crystal & system & functional & remark & result \\
\hline
TiN(100) (clean surface) & reaction [C6H4N3]* + Ru(tmm)(CO)3 → [C6H4N3]Ru(tmm)(CO)2* + CO (Ru(tmm)(CO)3 = tricarbonyl(trimethylenemethane)ruthenium) at a full inhibitor layer of benzotriazole (bound by benzotriazole → C6H4N3* + ½ H2; 5.0 per nm²), 10 Pa gas pressure, 1.78 nm² cell & transition-state theory on r²SCAN+rVV10 & not checked against measurements; from a constrained structure, not a true saddle; other bonds change too; with estimated vibrations & lg(A/s⁻¹) for the forward reaction of the adsorbed reactant, T = 250 °C 11.3; lg(k/s⁻¹) for the reaction starting from the adsorbed state, 250 °C -46.9 \\
amorphous SiO2 surface with an OH density of 4.1 nm⁻² & reaction [CH3O3S]* + Ru(EtCp)2 → EtCp* + [CH3O3S]Ru(EtCp) (Ru(EtCp)2 = bis(ethylcyclopentadienyl)ruthenium) at a full inhibitor layer of methanesulfonic acid (bound by MeSO3H + OH* → CH3SO3* + H2O; 3.4 per nm²), 10 Pa gas pressure, 1.45 nm² cell & transition-state theory on r²SCAN+rVV10 & not checked against measurements; from a constrained structure, not a true saddle; one patch of a glass that a learned potential made; the constraint may raise the top; the slab has a lower form; with estimated vibrations & lg(A/s⁻¹) for the forward reaction of the adsorbed reactant, T = 250 °C 11.1; lg(k/s⁻¹) for the reaction starting from the adsorbed state, 250 °C -25.0 \\
bare Cu(111) & reaction MoO2Cl2 → MoO2Cl* + Cl* at a full inhibitor layer of butylphosphonic acid (bound by BuPO3H2 → PC4H10O3* + ½ H2; 5.4 per nm²), 1.48 nm² cell, gas at 10 Pa & transition-state theory on r²SCAN+rVV10 & not checked against measurements; from a constrained structure, not a true saddle; includes a rearrangement of the surface; the inhibitors move aside, over an unknown barrier; the top may be a constrained point on the way into the layer; with estimated vibrations & lg(A/s⁻¹) for the forward reaction of the adsorbed reactant, T = 400 °C 13.3; lg(k/s⁻¹) for the reaction starting from the adsorbed state, 400 °C -1.3 \\
clean Ru(0001) surface & reaction Ru(EtCp)(dmpd) → C14H19Ru* + H* (by C-H scission; Ru(EtCp)(dmpd) = (2,4-dimethylpentadienyl)(ethylcyclopentadienyl)ruthenium) at a full inhibitor layer of butylphosphonic acid (bound by BuPO3H2 → PC4H10O3* + ½ H2; 5.7 per nm²), 10 Pa gas pressure, 1.57 nm² cell & transition-state theory on r²SCAN+rVV10 & not checked against measurements; a surface atom is drawn up, over an unknown barrier; from a constrained structure, not a true saddle; the reference layer relaxed to a lower form; with estimated vibrations & lg(A/s⁻¹) for the forward reaction of the adsorbed reactant, T = 250 °C 14.0; lg(k/s⁻¹) for the reaction starting from the adsorbed state, 250 °C -61.0 \\
bare W(110) & reaction SiH3(NSi2H6) → SiH2(NSi2H6)* + H* at a full inhibitor layer of (dimethylamino)trimethylsilane (bound by SiMe3(NMe2) → SiC5H14N* + ½ H2; 2.0 per nm²), less one molecule per cell,, 1.48 nm² cell, gas at 10 Pa & transition-state theory on r²SCAN+rVV10 & not checked against measurements; with estimated vibrations & lg(A/s⁻¹) for the forward reaction of the adsorbed reactant, T = 250 °C 13.1; lg(k/s⁻¹) for the reaction starting from the adsorbed state, 250 °C 12.5 \\
amorphous Si3N4 bearing 4.3 fluorine atoms and 4.3 NH groups per square nanometer & reaction MoCl5 → MoCl4* + Cl* (opening one of the surface's Si-N bonds), 10 Pa gas pressure, 1.16 nm² cell & transition-state theory on r²SCAN+rVV10 & this method missed its lab check on sticking probabilities; its edge-sharing tetrahedra may be unusually reactive; one patch of a glass that a learned potential made; the slab has a lower form; with estimated vibrations & lg(A/s⁻¹) for the forward reaction of the adsorbed reactant, T = 250 °C 13.0; lg(k/s⁻¹) for the reaction starting from the adsorbed state, 250 °C 8.8 \\